a-InGaZnO₄ cooled at a rate of 270 × 10¹² K/s, O atom (bonded to 2 In and 1 Ga; 3.47 Å from the defect) at an O vacancy holding one H (charge -1; as H on metal; the missing O was bonded to 2 In and 2 Zn; nearest metals Zn at 1.9 Å, In at 2.0 Å, In at 2.5 Å, Zn at 2.8 Å and In at 3.5 Å) by LAK on r2SCAN geometries (remark: such values missed their lab check; a learned potential made the glass; metals trap two of the electrons, and in HSE06 such forms are almost never as stable as charge +1; includes a lasting rearrangement of the glass) → ¹⁷O quadrupolar coupling constant C_Q 5.23 MHz